crystal; system; method; remark; result
amorphous TiO2 with 4.1 OH per nm²; tetrakis(dimethylamido)molybdenum adsorbed, 1.46 nm² cell, gas at 10 Pa; transition-state theory on rev-vdW-DF2//r²SCAN+rVV10; "not checked against measurements; an electron probably moves on adsorption; one patch of a glass that a learned potential made"; lg θeq for molecular adsorption at 250 °C, with no reactions considered -0.8
AlN(0001) with 3/4 ML NH2 and 1/4 ML NH3 on the top-layer Al atoms; bis(2,4-dimethylpentadienyl)ruthenium adsorbed, at a gas pressure of 10 Pa, in a 1.00 nm² simulation cell; transition-state theory on ωB97M-V//r²SCAN+rVV10; "not checked against measurements; the polar slab has an unscreened field"; lg θeq for molecular adsorption at 250 °C, with no reactions considered -6.1
bare Ru(0001) surface; "(cyclopentadienyl)trimethoxohafnium adsorbed on a full inhibitor layer of acetic acid (bound by AcOH → C2H3O2* + ½ H2; 7.6 per nm²), less one molecule per cell,, at a gas pressure of 10 Pa, in a 1.57 nm² simulation cell"; transition-state theory on optB88-vdW//r²SCAN+rVV10; "not checked against measurements; with estimated vibrations"; lg θeq for molecular adsorption at 250 °C, with no reactions considered -6.1
amorphous Si3N4 with 4.3 NH2 and 4.3 NH per nm², carrying the product of N-H* + RuCp2 → N-Ru(C5H5)* + CpH; H2 adsorbed, at a gas pressure of 10 Pa, in a 1.16 nm² simulation cell; transition-state theory on optB88-vdW//r²SCAN+rVV10; "not checked against measurements; one patch of a glass that a learned potential made; the reference surface relaxed to a lower form; the slab has a lower form"; lg θeq for molecular adsorption at 250 °C, with no reactions considered -8.0
amorphous SiO2 with 4.1 OH per nm²; methanesulfonic acid adsorbed, 1.45 nm² cell, gas at 10 Pa; transition-state theory on optB88-vdW//r²SCAN+rVV10; "not checked against measurements; one patch of a glass that a learned potential made; the slab has a lower form"; lg θeq for molecular adsorption at 250 °C, with no reactions considered -1.6
clean C54-TiSi2(001) surface; "MoO2Cl2 adsorbed on a full inhibitor layer of pyridine (bound by pyridine → C5H4N* + H*; 3.8 per nm²), at a gas pressure of 10 Pa, in a 1.57 nm² simulation cell"; transition-state theory on r²SCAN+rVV10; "not checked against measurements; it binds more strongly between the inhibitors; the adsorbed precursor is ionized, so this holds only at about one per cell; the slab has a lower form; with estimated vibrations"; lg θeq for molecular adsorption at 400 °C, with no reactions considered -3.2
clean TiN (100) facet; "tricarbonyl(trimethylenemethane)ruthenium adsorbed on a full inhibitor layer of butanethiol (bound by BuSH → C4H9S* + ½ H2; 5.6 per nm²), at a gas pressure of 10 Pa, in a 1.78 nm² simulation cell"; transition-state theory on optB88-vdW//r²SCAN+rVV10; "not checked against measurements; its electronic state is in doubt; the reference layer relaxed to a lower form; with estimated vibrations"; lg θeq for molecular adsorption at 250 °C, with no reactions considered -10.6
bare Pt(111) surface; bis(cyclopentadienyl)dimethylhafnium adsorbed, at a gas pressure of 10 Pa, in a 1.07 nm² simulation cell; transition-state theory on optB88-vdW//r²SCAN+rVV10; "not checked against measurements; a lower, reacted state exists; its electronic state is in doubt"; lg θeq for molecular adsorption at 250 °C, with no reactions considered -0.6
bare Cu(111) surface; "TaCl5 adsorbed on a full inhibitor layer of butanethiol (bound by BuSH → C4H9S* + ½ H2; 6.1 per nm²), at a gas pressure of 10 Pa, in a 1.48 nm² simulation cell"; transition-state theory on optB88-vdW//r²SCAN+rVV10; "not checked against measurements; with estimated vibrations"; lg θeq for molecular adsorption at 400 °C, with no reactions considered -8.8
bare Mo(110) surface; "bis(tert-butylimido)bis(dimethylamido)molybdenum adsorbed on a full inhibitor layer of pyridine (bound by pyridine → C5H4N* + ½ H2; 4.6 per nm²), less one molecule per cell,, at a gas pressure of 10 Pa, in a 1.54 nm² simulation cell"; transition-state theory on optB88-vdW//r²SCAN+rVV10; "not checked against measurements; its electronic state is in doubt; with estimated vibrations"; lg θeq for molecular adsorption at 250 °C, with no reactions considered -5.6
a-WO3 with 4.1 OH/nm² (W native oxide model); acetic acid adsorbed, at a gas pressure of 10 Pa, in a 1.46 nm² simulation cell; transition-state theory on HSE06-D3(BJ)//r²SCAN+rVV10; "not checked against measurements; one patch of a glass that a learned potential made"; lg θeq for molecular adsorption at 250 °C, with no reactions considered -4.7
amorphous InGaZnO4 film surface with an areal OH density of 6.9/nm²; HfCl4 adsorbed, at a gas pressure of 10 Pa, in a 1.16 nm² simulation cell; transition-state theory on HSE06-D3(BJ)//r²SCAN+rVV10; "not checked against measurements; includes a rearrangement of the surface; one patch of a glass that a learned potential made; the adsorbed molecule has a nearly broken bond; the slab has a lower form"; lg θeq for molecular adsorption at 250 °C, with no reactions considered 0.0
bare W(110) surface; "tetrakis(ethylmethylamido)hafnium adsorbed on a full inhibitor layer of trimethoxy(propyl)silane (bound by Si(nPr)(OMe)3 → SiC5H13O2* + CH2O* + ½ H2; 2.0 per nm²), at a gas pressure of 10 Pa, in a 1.48 nm² simulation cell"; transition-state theory on optB88-vdW//r²SCAN+rVV10; "not checked against measurements; with estimated vibrations"; lg θeq for molecular adsorption at 250 °C, with no reactions considered -5.3
amorphous HfO2 with 6.7 OH per nm²; "methoxo(methyl)bis(methylcyclopentadienyl)hafnium adsorbed on a full inhibitor layer of acetylacetone (enol) (bound by Hacac + OH* → C5H7O2* + H2O; 3.3 per nm²), less one molecule per cell,, 1.19 nm² cell, gas at 10 Pa"; transition-state theory on r²SCAN+rVV10; "not checked against measurements; one patch of a glass that a learned potential made; with estimated vibrations"; lg θeq for molecular adsorption at 250 °C, with no reactions considered -7.5
amorphous Al2O3 with 7.2 OH per nm²; "dicarbonyl(methylcyclopentadienyl)(nitrosyl)molybdenum adsorbed on a full inhibitor layer of aniline (bound by aniline + OH* → C6H6N* + H2O; 4.5 per nm²), less one molecule per cell,, 1.11 nm² cell, gas at 10 Pa"; transition-state theory on r²SCAN+rVV10; "not checked against measurements; one patch of a glass that a learned potential made; the slab has a lower form; with estimated vibrations"; lg θeq for molecular adsorption at 250 °C, with no reactions considered -8.6